Computed values

With DFT (r2SCAN), we obtain for Hf2TiIrAu2Al3 (space group Amm2) a field gradient Vzz (Au) of -10.5 ×10²¹ V/m², a field gradient's asymmetry (Au) of 0.83, a quadrupole coupling size (Au) of 139 MHz and a highest NQR line (Au) of 77.0 MHz. Calculations on the 189Os Mössbauer spectrum of SrOsO3 (space group C2/m) with DFT (r2SCAN) yield a quadrupole coupling (Os) of 48.49 mm/s, a field gradient Vzz (Os) of 68.1 ×10²¹ V/m² and a field gradient's asymmetry (Os) of 0.03. With DFT (r2SCAN), we obtain for Ca2BiHfO6 (space group R3) a rms displacement at 298 K (O, c) of 0.093 Å and a rms displacement at 298 K (O, perpendicular to c) of 0.085 Å. With r²SCAN+rVV10, we obtain for monoclinic O₈PdS₂ (space group C2/m, no. 12) (at 300 kelvin) a median speed (heat carriers along the best direction) of 2.8 km/s and a median lifetime (heat carriers along the best direction) of 4.4 ps. Calculations on hexagonal C₂Cr₄GaGe (space group P6̄m2, no. 187) with r²SCAN with spin–orbit coupling yield an orbital moments (spins along c, Ge) of 0.004 μB and an orbital moments (spins along a, Ge) of 0.000 μB. Calculations on Eu(H2SO4)2(HSO4)2 (space group P-1) with r²SCAN+U yield a mean field temperature of 0.68 K, a Curie Weiss temperature of 0.68 K and a magnon bandwidth of 0.10 meV. With r²SCAN with spin–orbit coupling, we obtain for VCo2Pt8 (space group C2/m) an orbital moments (spins along [0.46 0 1], V) of 0.082 μB, an orbital moments (spins along [0.46 0 1], Co) of 0.069 μB and an orbital moments (spins along b, Co) of 0.059 μB. With r²SCAN+U, we obtain for trigonal CeF₆Mo (space group P312, no. 149) a mean Bader basin volume (Ce) of 18.8 Å³, a mean Bader basin volume (Mo) of 12.9 Å³ and a mean Bader basin volume (F) of 16.5 Å³. With hybrid DFT (HSE06), we obtain for the Ni_Si defect in zinc-blende GeSi (space group F4̄3m, no. 216) (remark: further charges may be stable) a zero phonon line (electron capture at charge 0) of 0.64 eV, a relaxation energy (electron capture at charge 0) of 0.18 eV, a mean phonon energy (electron capture at charge 0) of 28 meV, an emission peak if radiative (electron capture at charge 0) of 0.46 eV and an emission width at 300 K (electron capture at charge 0) of 0.24 eV. With r²SCAN+rVV10, we obtain for a film of AlGaAs₂ (001) [zincblende (100)] on InGaN₂ (100) [wurtzite (11-20)] a work of separation of 2.15 J/m². With DFT (r2SCAN), we obtain for the 197Au Mössbauer spectrum of YNiAu (space group C2/m) a quadrupole splitting (Au) of -1.05 mm/s, a field gradient Vzz (Au) of -9.60 ×10²¹ V/m² and a field gradient's asymmetry (Au) of 0.42. With r²SCAN with spin–orbit coupling, we obtain for rhombohedral Hf₃MnSe₈ (space group R3̄m, no. 166) an orbital moments (spins along c, Mn) of 0.031 μB. With r²SCAN with spin–orbit coupling, we obtain for monoclinic FeHfZr (space group C2/m, no. 12) an orbital moments (spins along [0.23 0 1], Hf) of -0.024 μB, an orbital moments (spins along [0.23 0 1], Zr) of -0.005 μB, an orbital moments (spins along [0.23 0 1], Fe) of 0.032 μB, an orbital moments (spins along b, Hf) of -0.009 μB and an orbital moments (spins along b, Zr) of -0.005 μB. Calculations on orthorhombic AuClRb₂ (space group Cmcm, no. 63) with r²SCAN+rVV10 shifted to the HSE06 gap yield an onset of direct absorption at 10 per μm of 1.97 eV. With hybrid DFT (HSE06), we obtain for Hf on Al's site next to a vacancy of O in theta-Al2O3 (space group C2/m) (remark: Hf_Al–v_O(+3) is lower with its parts further apart) a binding energy (positive if they attract) (Fermi level at the valence band's top) of -1.27 eV. With DFT (r2SCAN), we obtain for orthorhombic Ca₅MoN₅ (space group Pbcm, no. 57) an electrons per atom (filled shells, Mo 4d) of 3.9, a band centre from the valence band top (filled shells, Mo 4d) of -5.67 eV, an electrons per atom (filled shells, N 2p) of 4.5 and a band centre from the valence band top (filled shells, N 2p) of -3.78 eV.